1. Pd8ZnAl2 (Immm): r2SCAN unscreened plasma frequency 4.35 eV, rms band velocity at the Fermi level 5.36 ×10⁵ m/s, resistivity–mean free path product (ρλ) 15.7 ×10⁻¹⁶ Ω m², smallest principal plasma frequency 3.94 eV, ħω_p (max) 4.67 eV, electrical resistivity times electron mean free path (ρ·λ) for transport along the best axis 13.9 ×10⁻¹⁶ Ω m²
2. yttrium uranium arsenide Y2UAs3 (I4/mmm, #139): r2SCAN unscreened plasma frequency 2.30 eV, rms band velocity at the Fermi level 4.10 ×10⁵ m/s, resistivity–mean free path product (ρλ) 44.6 ×10⁻¹⁶ Ω m², smallest principal plasma frequency 1.90 eV, ħω_p (max) 2.47 eV, electrical resistivity times electron mean free path (ρ·λ) for transport along the best axis 39.6 ×10⁻¹⁶ Ω m²